harmonic transition-state theory on r2SCAN+rVV10//rev-vdW-DF2 run on surface reaction Si2Cl6(ads) → 2 SiCl3(ads) on Co/Si-terminated CoSi(100) with 2.6 CH2CHCH2 per nm² coadsorbed, supercell area of 1.17 nm² (remark: the same calculation in rev-vdW-DF2 missed its lab check on clean surfaces' barriers; it may split as it lands; the slab's lower magnetic state isn't used; may be too fast, as any rise to the separated fragments isn't counted) finished: decadic logarithm of the forward rate coefficient in s⁻¹ at 200 °C = -4.5, decadic logarithm of the forward rate coefficient in s⁻¹ at 300 °C = -1.4, decadic logarithm of the forward rate coefficient in s⁻¹ at 400 °C = 0.7
harmonic transition-state theory on r2SCAN+rVV10//rev-vdW-DF2 run on SiClCH3(ads) → SiCH3(ads) + Cl(ads) on NiSi(010) (Ni/Si termination, b < a < c) (remark: the same calculation in rev-vdW-DF2 missed its lab check on barriers; the surface itself rearranges; the barrier may be too low, as DFT didn't follow the whole path) finished: decadic logarithm of the forward rate coefficient in s⁻¹ at 200 °C = 7.0, decadic logarithm of the forward rate coefficient in s⁻¹ at 300 °C = 8.0, decadic logarithm of the forward rate coefficient in s⁻¹ at 400 °C = 8.7, log10 k_b (s⁻¹ per site, unit coverages) at 300 °C = 5.2
harmonic transition-state theory on optB88-vdW//rev-vdW-DF2 run on reaction Ru(CH3)Cp(CO)2* → RuCp(CO)2* + CH3* on Ru(0001) precovered with 7.5 NH per nm², supercell area of 1.59 nm² (remark: the same calculation in rev-vdW-DF2 missed its lab check on clean surfaces' barriers; the layer has a lower arrangement that the search missed; may be too fast, as any rise to the separated fragments isn't counted) finished: decadic logarithm of the forward rate coefficient in s⁻¹ at 200 °C = 2.5, decadic logarithm of the forward rate coefficient in s⁻¹ at 300 °C = 4.3, decadic logarithm of the forward rate coefficient in s⁻¹ at 400 °C = 5.6, log10(s_r) at 300 °C, with s_r the reactive sticking coefficient without blocking by the layer = 0.0
harmonic transition-state theory on r2SCAN+rVV10//rev-vdW-DF2 run on carbon-depositing step COH* → OH* + C* on mixed aluminum/ruthenium-terminated RuAl(110) (remark: the same calculation in rev-vdW-DF2 missed its lab check on barriers; the slab's lower magnetic state isn't used) finished: decadic logarithm of the forward rate coefficient in s⁻¹ at 200 °C = 3.2, decadic logarithm of the forward rate coefficient in s⁻¹ at 300 °C = 4.9, decadic logarithm of the forward rate coefficient in s⁻¹ at 400 °C = 6.0, log10 k_b (s⁻¹ per site, unit coverages) at 300 °C = -0.6
harmonic transition-state theory on RPBE//rev-vdW-DF2 run on Ir(100) surface reaction Ir(cod)* → Ir* + cod*, cod: 1,5-cyclooctadiene (remark: a much lower path may exist; no saddle was found on the path) finished: decadic logarithm of the forward rate coefficient in s⁻¹ at 200 °C = -4.4, decadic logarithm of the forward rate coefficient in s⁻¹ at 300 °C = -1.3, decadic logarithm of the forward rate coefficient in s⁻¹ at 400 °C = 0.9, log10 k_b (s⁻¹ per site, unit coverages) at 300 °C = 8.9
harmonic transition-state theory on r2SCAN+rVV10//rev-vdW-DF2 run on Si2Cl6* → 2 SiCl3* on Cl-precovered, Si-terminated CoSi2(111) (8.1 Cl nm⁻²), supercell area of 1.12 nm² (remark: the same calculation in rev-vdW-DF2 missed its lab check on clean surfaces' barriers; the surface itself rearranges; the barrier may be too high, as the path starts above the reactants' lowest state; the layer rearranges into a higher form than its reference, and a lower one may exist; only an estimate, as no saddle converged; may be too fast, as any rise to the separated fragments isn't counted; further bonds break past the saddle) finished: decadic logarithm of the forward rate coefficient in s⁻¹ at 200 °C = -53.6, decadic logarithm of the forward rate coefficient in s⁻¹ at 300 °C = -42.1, decadic logarithm of the forward rate coefficient in s⁻¹ at 400 °C = -34.1
harmonic transition-state theory on rev-vdW-DF2 run on elementary step CCHCHCHC* → CHCHC* + CHC* on Rh(211) at an O precoverage of 5.6 nm⁻², supercell area of 1.07 nm² (remark: this method missed its lab check on clean surfaces' barriers; the layer rearranges into a higher form than its reference, and a lower one may exist; the search may have missed a lower arrangement of the layer) finished: decadic logarithm of the forward rate coefficient in s⁻¹ at 200 °C = -3.5, decadic logarithm of the forward rate coefficient in s⁻¹ at 300 °C = -0.5, decadic logarithm of the forward rate coefficient in s⁻¹ at 400 °C = 1.6, log10 k_b (s⁻¹ per site, unit coverages) at 300 °C = 4.9
harmonic transition-state theory on RPBE//rev-vdW-DF2 run on reaction Rh(CH2CHCH2)(CO)2* → Rh(CH2CHCH2)(CO)* + CO* on Si-terminated MnP-type RhSi(011) (axes b < a < c) precovered with 12.6 H per nm², supercell area of 1.58 nm² (remark: the layer rearranges into a higher form than its reference, and a lower one may exist; the surface itself rearranges; no saddle was found on the path; may be too fast, as any rise to the separated fragments isn't counted; the reactant is unbound in this method, so this means little) finished: decadic logarithm of the forward rate coefficient in s⁻¹ at 200 °C = 2.2, decadic logarithm of the forward rate coefficient in s⁻¹ at 300 °C = 4.2, decadic logarithm of the forward rate coefficient in s⁻¹ at 400 °C = 5.6
harmonic transition-state theory on r2SCAN+rVV10//rev-vdW-DF2 run on SiBrI2* → SiI2* + Br* on the Si-terminated Mo5Si3(110) surface (remark: the same calculation in rev-vdW-DF2 missed its lab check on barriers; further bonds break past the saddle) finished: decadic logarithm of the forward rate coefficient in s⁻¹ at 200 °C = 11.0, decadic logarithm of the forward rate coefficient in s⁻¹ at 300 °C = 11.3, decadic logarithm of the forward rate coefficient in s⁻¹ at 400 °C = 11.6, log10 k_b (s⁻¹ per site, unit coverages) at 300 °C = 2.5
harmonic transition-state theory on r2SCAN+rVV10//rev-vdW-DF2 run on step MoCl4* + Si* → MoCl3* + SiCl* on Mo(321) with a preadsorbed Si coverage of 5.4 nm⁻², supercell area of 1.11 nm² (remark: the same calculation in rev-vdW-DF2 missed its lab check on clean surfaces' barriers; it may split as it lands; may be too fast, as any rise to the separated fragments isn't counted) finished: log10 of the forward rate constant in s⁻¹ at 200 °C, per site at unit coverages = 9.1, log10 of the forward rate constant in s⁻¹ at 300 °C, per site at unit coverages = 9.7, log10 of the forward rate constant in s⁻¹ at 400 °C, per site at unit coverages = 10.2
harmonic transition-state theory on r2SCAN+rVV10//rev-vdW-DF2 run on AlCl3I* → AlCl3* + I* on Al/Cu-terminated η2-CuAl(001) (axes b < c < a) (remark: the same calculation in rev-vdW-DF2 missed its lab check on barriers) finished: decadic logarithm of the forward rate coefficient in s⁻¹ at 200 °C = 11.2, decadic logarithm of the forward rate coefficient in s⁻¹ at 300 °C = 11.4, decadic logarithm of the forward rate coefficient in s⁻¹ at 400 °C = 11.6, log10 k_b (s⁻¹ per site, unit coverages) at 300 °C = 7.7
harmonic transition-state theory on RPBE//rev-vdW-DF2 run on reaction Hf(CH3O)(MeCp)(CH3)* → Hf(CH3O)(MeCp)* + CH3* on Hf/N-terminated HfN(100) (remark: the saddle has no imaginary mode on a rigid slab) finished: decadic logarithm of the forward rate coefficient in s⁻¹ at 200 °C = 6.6, decadic logarithm of the forward rate coefficient in s⁻¹ at 300 °C = 7.7, decadic logarithm of the forward rate coefficient in s⁻¹ at 400 °C = 8.4, log10 k_b (s⁻¹ per site, unit coverages) at 300 °C = 6.1
harmonic transition-state theory on RPBE//rev-vdW-DF2 run on reaction AlH(CH3)2* → AlH(CH3)* + CH3* on Al/Rh-terminated RhAl(110) precovered with 7.9 CH3 per nm², supercell area of 1.01 nm² (remark: the surface itself rearranges; the layer rearranges into a higher form than its reference, and a lower one may exist) finished: decadic logarithm of the forward rate coefficient in s⁻¹ at 200 °C = -15.4, decadic logarithm of the forward rate coefficient in s⁻¹ at 300 °C = -11.0, decadic logarithm of the forward rate coefficient in s⁻¹ at 400 °C = -7.8, log10 k_b (s⁻¹ per site, unit coverages) at 300 °C = 4.1, log10(s_r) at 300 °C, with s_r the reactive sticking coefficient without blocking by the layer = -29.0
harmonic transition-state theory on r2SCAN+rVV10//rev-vdW-DF2 run on Zr(C2H4)Br3* → ZrBr3* + C2H4* on D0₂₃ ZrAl3(110) (Al-terminated) (remark: the same calculation in rev-vdW-DF2 missed its lab check on barriers) finished: decadic logarithm of the forward rate coefficient in s⁻¹ at 200 °C = 2.3, decadic logarithm of the forward rate coefficient in s⁻¹ at 300 °C = 4.3, decadic logarithm of the forward rate coefficient in s⁻¹ at 400 °C = 5.6, log10 k_b (s⁻¹ per site, unit coverages) at 300 °C = 9.4
harmonic transition-state theory on rev-vdW-DF2 run on TiCl4* + Al* → TiCl3* + AlCl* at the Al-terminated (110) facet of Al3Ti with 17.1 Al per nm² already preadsorbed, supercell area of 1.4 nm² (remark: this method missed its lab check on clean surfaces' barriers; includes a transfer of charge that depends on the cell, and is probably overstated; the surface itself rearranges; the layer rearranges into a higher form than its reference, and a lower one may exist; the path may rise further; only an estimate, as no saddle converged; may be too fast, as any rise to the separated fragments isn't counted) finished: log10 of the forward rate constant in s⁻¹ at 200 °C, per site at unit coverages = 9.9, log10 of the forward rate constant in s⁻¹ at 300 °C, per site at unit coverages = 10.4, log10 of the forward rate constant in s⁻¹ at 400 °C, per site at unit coverages = 10.7
harmonic transition-state theory on RPBE//rev-vdW-DF2 run on CFCCHC(CF2)O* → CF2CCHCCF* + O* step on the (101) face of Al/Cu-terminated θ-CuAl2 (remark: the surface itself rearranges) finished: decadic logarithm of the forward rate coefficient in s⁻¹ at 200 °C = 7.1, decadic logarithm of the forward rate coefficient in s⁻¹ at 300 °C = 8.3, decadic logarithm of the forward rate coefficient in s⁻¹ at 400 °C = 9.1
harmonic transition-state theory on optB88-vdW//rev-vdW-DF2 run on the reaction TiCl* + H* → Ti* + HCl* on Si/Ti-terminated Ti5Si3(0001) (remark: the same calculation in rev-vdW-DF2 missed its lab check on barriers; the program warned about an electronic state; the path's real top is probably higher; probably too high; only an estimate, as no saddle converged) finished: log10 of the forward rate constant in s⁻¹ at 200 °C, per site at unit coverages = -21.8, log10 of the forward rate constant in s⁻¹ at 300 °C, per site at unit coverages = -15.3, log10 of the forward rate constant in s⁻¹ at 400 °C, per site at unit coverages = -10.8, log10 k_b (s⁻¹ per site, unit coverages) at 300 °C = 12.7
harmonic transition-state theory on optB88-vdW//rev-vdW-DF2 run on the reaction CH3CHCHC* → CH3CCHC* + H* on Al-terminated Ni2Al3(10-11) (remark: the same calculation in rev-vdW-DF2 missed its lab check on barriers) finished: decadic logarithm of the forward rate coefficient in s⁻¹ at 200 °C = 3.6, decadic logarithm of the forward rate coefficient in s⁻¹ at 300 °C = 5.2, decadic logarithm of the forward rate coefficient in s⁻¹ at 400 °C = 6.3, log10 k_b (s⁻¹ per site, unit coverages) at 300 °C = 3.4
harmonic transition-state theory on RPBE//rev-vdW-DF2 run on elementary step SiHCl3* → SiHCl2* + Cl* on the Si termination of tetragonal WSi2(112) at 12.9 nm⁻² O precoverage, supercell area of 1.24 nm² (remark: the surface itself rearranges; may include a further rebuilding of the surface; the barrier may be too low, as DFT didn't follow the whole path; the reactant is unbound in this method, so this means little) finished: decadic logarithm of the forward rate coefficient in s⁻¹ at 200 °C = -5.0, decadic logarithm of the forward rate coefficient in s⁻¹ at 300 °C = -2.0, decadic logarithm of the forward rate coefficient in s⁻¹ at 400 °C = 0.1
harmonic transition-state theory on rev-vdW-DF2 run on elementary step CH2NH* + * → CH2* + NH* on Al-terminated NiAl(100) (remark: this method missed its lab check on barriers) finished: decadic logarithm of the forward rate coefficient in s⁻¹ at 200 °C = -0.3, decadic logarithm of the forward rate coefficient in s⁻¹ at 300 °C = 2.2, decadic logarithm of the forward rate coefficient in s⁻¹ at 400 °C = 4.0, log10 k_b (s⁻¹ per site, unit coverages) at 300 °C = -2.4, common logarithm of the reaction probability per molecule striking the surface from the gas at 300 °C = 0.0
harmonic transition-state theory on optB88-vdW//rev-vdW-DF2 run on reaction MoH* + H* → Mo* + H2* on Mo/Si-terminated tetragonal MoSi2(110) (remark: the same calculation in rev-vdW-DF2 missed its lab check on barriers) finished: log10 of the forward rate constant in s⁻¹ at 200 °C, per site at unit coverages = 8.4, log10 of the forward rate constant in s⁻¹ at 300 °C, per site at unit coverages = 9.2, log10 of the forward rate constant in s⁻¹ at 400 °C, per site at unit coverages = 9.8, log10 k_b (s⁻¹ per site, unit coverages) at 300 °C = 11.4
harmonic transition-state theory on optB88-vdW//rev-vdW-DF2 run on SiH2Cl2* → SiHCl2* + H* on Si-terminated C54-TiSi2(111) with preadsorbed CH3 at 10.3 nm⁻², supercell area of 1.36 nm² (remark: the same calculation in rev-vdW-DF2 missed its lab check on clean surfaces' barriers; the surface itself rearranges; the layer rearranges into a lower form than its reference; an adsorbed state may be short-lived; the layer has a lower arrangement that the search missed; counts from the reactant's rearranged layer; may include a further rebuilding of the surface; the barrier may be too low, as DFT didn't follow the whole path) finished: decadic logarithm of the forward rate coefficient in s⁻¹ at 200 °C = -5.8, decadic logarithm of the forward rate coefficient in s⁻¹ at 300 °C = -2.6, decadic logarithm of the forward rate coefficient in s⁻¹ at 400 °C = -0.4
harmonic transition-state theory on RPBE//rev-vdW-DF2 run on reaction TaCp(CO)4* + H* → Ta(CO)4* + CpH* on N-terminated ε-TaN(10-11) (remark: only an estimate, as no saddle converged) finished: log10 of the forward rate constant in s⁻¹ at 200 °C, per site at unit coverages = 7.7, log10 of the forward rate constant in s⁻¹ at 300 °C, per site at unit coverages = 8.8, log10 of the forward rate constant in s⁻¹ at 400 °C, per site at unit coverages = 9.6, log10 k_b (s⁻¹ per site, unit coverages) at 300 °C = -0.6
harmonic transition-state theory on RPBE//rev-vdW-DF2 run on reaction SiCH3* → CH3* + Si* on Si-terminated HfSi(210) (axes b < c < a) finished: decadic logarithm of the forward rate coefficient in s⁻¹ at 200 °C = 4.7, decadic logarithm of the forward rate coefficient in s⁻¹ at 300 °C = 6.0, decadic logarithm of the forward rate coefficient in s⁻¹ at 400 °C = 6.9, log10 k_b (s⁻¹ per site, unit coverages) at 300 °C = 10.5